According to r2SCAN+D3(BJ)-ATM, the point defect N$_\text{C}$ (site 2 of 3) in C5 Ge1 Si5 Sn1 (P3) (1 out of 30) (remark: doubtful: it includes the strain energy of another functional's geometry) has an energy of substitution of 0.54 eV. According to HSE, the point defect W$_\text{Hf}$ (14-fold site) in Ge4 Hf4 Ni1 (C2/m) (1 out of 12) (remark: doubtful: it includes the strain energy of another functional's geometry) has an energy of substitution of 2.40 eV.